Computed values

Compound  System  Method  Remark  Standard deviation over samples of the lowest formation energy plus long-range migration barrier (charge +1) [eV]
interstitial hydrogen in low-density amorphous InGaZnO4 (5.24 g/cm³)  EF − E_CBM = 0, Δμ = 0 with respect to ½H2  DFT (r2SCAN)  a learned potential made the glass; the activation energy is too high, to judge by measurements  0.17